{"compound": "Ag6Au2In", "space_group": "Immm", "method": "MACE-MPA-0 (machine-learned potential)", "shear modulus (Hill average) [GPa]": 22.95, "Young's modulus (Hill average) [GPa]": 63.15, "Poisson's ratio (Hill average)": 0.376, "longitudinal speed of sound in a polycrystal [km/s]": 3.155, "transverse speed of sound in a polycrystal [km/s]": 1.407, "elastic Debye temperature [K]": 179.0}
{"compound": "triclinic C₆H₄F₄Br₂P₂", "space_group": "P-1, #2", "method": "PET-MAD-S 1.6+D3(BJ) (machine-learned potential)", "shear modulus (Hill average) [GPa]": 2.65, "Young's modulus (Hill average) [GPa]": 7.02, "Poisson's ratio (Hill average)": 0.327}
{"compound": "Y2In2Ge2N", "space_group": "I4/mmm", "method": "PET-OMAD-S (machine-learned potential)", "shear modulus (Hill average) [GPa]": 38.82, "Young's modulus (Hill average) [GPa]": 99.65, "elastic constant C11 [GPa]": 129.3, "elastic constant C12 [GPa]": 48.39, "elastic constant C13 [GPa]": 39.89, "elastic constant C33 [GPa]": 180.8}
{"compound": "trigonal SrCd₂Sb₂", "space_group": "P-3m1, #164", "system": "at the lattice parameters of SrCd₂As₂", "method": "r²SCAN", "shear modulus (Hill average) [GPa]": 22.53, "Young's modulus (Hill average) [GPa]": 62.14, "elastic constant C11 [GPa]": 133.6, "elastic constant C12 [GPa]": 75.67, "elastic constant C13 [GPa]": 61.53}
{"compound": "tetragonal ordered ZnS₀.₇₅Se₀.₂₅", "space_group": "P-4m2, #115", "method": "GGA-PBEsol", "shear modulus (Hill average) [GPa]": 32.59, "Young's modulus (Hill average) [GPa]": 85.38, "elastic constant C11 [GPa]": 127.0, "elastic constant C12 [GPa]": 35.63, "elastic constant C13 [GPa]": 61.72}
{"compound": "In2Al4As3Bi3", "space_group": "P3m1", "method": "PET-OMAD-S+D3(BJ) (machine-learned potential)", "shear modulus (Hill average) [GPa]": 21.44, "Young's modulus (Hill average) [GPa]": 56.57, "elastic constant C11 [GPa]": 80.50, "elastic constant C12 [GPa]": 37.45, "elastic constant C13 [GPa]": 33.29, "elastic constant C33 [GPa]": 101.6}
{"compound": "trigonal Zr₃VC₂P₂", "space_group": "P-3m1, #164", "method": "PET-MAD-S 1.6 (machine-learned potential)", "shear modulus (Hill average) [GPa]": 118.4, "Young's modulus (Hill average) [GPa]": 288.7, "elastic constant C11 [GPa]": 287.3, "elastic constant C12 [GPa]": 94.12, "elastic constant C13 [GPa]": 109.4, "elastic constant C33 [GPa]": 348.6}
{"compound": "orthorhombic MnFe₃B₄", "space_group": "Pmm2, #25", "method": "r²SCAN", "remark": "doubtful", "shear modulus (Hill average) [GPa]": 181.4, "Young's modulus (Hill average) [GPa]": 435.3, "orbital moment of the most magnetic element [μB]": 0.015, "Poisson's ratio (Hill average)": 0.200, "longitudinal speed of sound in a polycrystal [km/s]": 8.472, "transverse speed of sound in a polycrystal [km/s]": 5.189}
{"compound": "cubic Zr₄Pt₇Ge₆", "space_group": "Im-3m, #229", "method": "PET-OMat-S (machine-learned potential)", "shear modulus (Hill average) [GPa]": 24.09, "Young's modulus (Hill average) [GPa]": 68.64, "elastic constant C11 [GPa]": 181.0, "elastic constant C12 [GPa]": 137.1, "elastic constant C44 [GPa]": 25.62, "Poisson's ratio (Hill average)": 0.425}
{"compound": "rhombohedral Nb₃MoC₄", "space_group": "R-3m, #166", "method": "PET-MAD-S 1.6 (machine-learned potential)", "shear modulus (Hill average) [GPa]": 115.9, "Young's modulus (Hill average) [GPa]": 301.8, "elastic constant C11 [GPa]": 401.1, "elastic constant C12 [GPa]": 163.4, "elastic constant C13 [GPa]": 200.2, "elastic constant C33 [GPa]": 351.1}
{"compound": "monoclinic Be₃Zn₂CdSe₃Te₃", "space_group": "Cm, #8", "method": "PET-MAD-S 1.6 (machine-learned potential)", "shear modulus (Hill average) [GPa]": 27.62, "Young's modulus (Hill average) [GPa]": 70.59, "Poisson's ratio (Hill average)": 0.278, "longitudinal speed of sound in a polycrystal [km/s]": 4.170, "transverse speed of sound in a polycrystal [km/s]": 2.312, "elastic Debye temperature [K]": 266.4}
{"compound": "trigonal CaMnZnF₆", "space_group": "P312, #149", "method": "MACE-MPA-0 (machine-learned potential)", "shear modulus (Hill average) [GPa]": 31.06, "Young's modulus (Hill average) [GPa]": 81.75, "elastic constant C11 [GPa]": 125.8, "elastic constant C12 [GPa]": 65.04, "elastic constant C13 [GPa]": 57.21, "elastic constant C33 [GPa]": 79.91}
{"compound": "germanium-III", "method": "SevenNet-0 (machine-learned potential)", "shear modulus (Hill average) [GPa]": 9.18, "Young's modulus (Hill average) [GPa]": 25.57, "elastic constant C11 [GPa]": 63.49, "elastic constant C12 [GPa]": 44.80, "elastic constant C13 [GPa]": 31.82, "elastic constant C33 [GPa]": 38.07, "experiment": "Ge (Fd-3m): shear modulus = 56.46 GPa, Young's modulus = 138 GPa"}
{"compound": "CoPtSi", "space_group": "P4/nmm", "method": "PET-OMat-S (machine-learned potential)", "shear modulus (Hill average) [GPa]": 63.18, "Young's modulus (Hill average) [GPa]": 172.2, "elastic constant C11 [GPa]": 298.8, "elastic constant C12 [GPa]": 130.2, "elastic constant C13 [GPa]": 171.5, "elastic constant C33 [GPa]": 369.0}
{"compound": "rhombohedral CaY₃Zn₈", "space_group": "R3m, #160", "method": "PET-OMAD-S (machine-learned potential)", "shear modulus (Hill average) [GPa]": 35.33, "Young's modulus (Hill average) [GPa]": 89.86, "elastic constant C11 [GPa]": 114.3, "elastic constant C12 [GPa]": 42.22, "elastic constant C13 [GPa]": 40.11, "elastic constant C33 [GPa]": 116.6}
{"compound": "LiTiPtGa", "space_group": "F-43m", "method": "MACE-MPA-0 (machine-learned potential)", "shear modulus (Hill average) [GPa]": 66.36, "Young's modulus (Hill average) [GPa]": 173.4, "elastic constant C11 [GPa]": 194.1, "elastic constant C12 [GPa]": 127.1, "elastic constant C44 [GPa]": 104.6, "Poisson's ratio (Hill average)": 0.307}
{"compound": "trigonal CsMnNiCl₆", "space_group": "P312, #149", "method": "MACE-MPA-0 (machine-learned potential)", "shear modulus (Hill average) [GPa]": 6.44, "Young's modulus (Hill average) [GPa]": 17.25, "elastic constant C11 [GPa]": 33.61, "elastic constant C12 [GPa]": 20.45, "elastic constant C13 [GPa]": 8.67, "elastic constant C33 [GPa]": 24.68}
{"compound": "monoclinic Ga₅NPAs₃", "space_group": "Cm, #8", "method": "PET-OMat-S+D3(BJ) (machine-learned potential)", "shear modulus (Hill average) [GPa]": 49.51, "Young's modulus (Hill average) [GPa]": 123.1, "Poisson's ratio (Hill average)": 0.243, "Vickers hardness (empirical estimate) [GPa]": 7.476, "longitudinal speed of sound in a polycrystal [km/s]": 5.276, "transverse speed of sound in a polycrystal [km/s]": 3.073}
{"compound": "monoclinic Ta₅V₃N₆", "space_group": "C2/m, #12", "method": "PET-OMat-S (machine-learned potential)", "shear modulus (Hill average) [GPa]": 129.3, "Young's modulus (Hill average) [GPa]": 334.1, "Poisson's ratio (Hill average)": 0.292, "longitudinal speed of sound in a polycrystal [km/s]": 6.027, "transverse speed of sound in a polycrystal [km/s]": 3.268, "elastic Debye temperature [K]": 485.4}
{"compound": "cubic NiW₃", "space_group": "Fm-3m, #225", "method": "EAM (force field)", "shear modulus (Hill average) [GPa]": 116.9, "Young's modulus (Hill average) [GPa]": 301.3, "elastic constant C11 [GPa]": 368.9, "elastic constant C12 [GPa]": 171.7, "elastic constant C44 [GPa]": 131.0, "Poisson's ratio (Hill average)": 0.288}
{"compound": "orthorhombic LiNi₅", "space_group": "Cmmm, #65", "method": "MACE-MPA-0 (machine-learned potential)", "shear modulus (Hill average) [GPa]": 65.88, "Young's modulus (Hill average) [GPa]": 171.6, "energy relative to the P-62m structure [meV/atom]": 1.78, "Poisson's ratio (Hill average)": 0.302, "longitudinal speed of sound in a polycrystal [km/s]": 5.546, "transverse speed of sound in a polycrystal [km/s]": 2.954}
{"compound": "CO2", "space_group": "P42/mnm", "method": "vdW-DF-cx", "shear modulus (Hill average) [GPa]": 2.67, "Young's modulus (Hill average) [GPa]": 6.85, "elastic constant C11 [GPa]": 6.29, "elastic constant C12 [GPa]": 4.67, "elastic constant C13 [GPa]": 4.62, "experiment": "CO2 (solid, Pa-3): Young's modulus = 13.12 GPa (80 K)"}
{"compound": "Nb5CoZn4", "space_group": "P4/mmm", "method": "PET-OMat-S (machine-learned potential)", "shear modulus (Hill average) [GPa]": 45.40, "Young's modulus (Hill average) [GPa]": 122.7, "elastic constant C11 [GPa]": 194.5, "elastic constant C12 [GPa]": 105.1, "elastic constant C13 [GPa]": 122.2, "elastic constant C33 [GPa]": 153.9}
{"compound": "cubic Mn₄FeRu₃Ni₄In₄", "space_group": "P-43m, #215", "method": "MACE-MPA-0 (machine-learned potential)", "shear modulus (Hill average) [GPa]": 43.52, "Young's modulus (Hill average) [GPa]": 118.2, "elastic constant C11 [GPa]": 161.7, "elastic constant C12 [GPa]": 126.5, "elastic constant C44 [GPa]": 78.50, "Poisson's ratio (Hill average)": 0.357}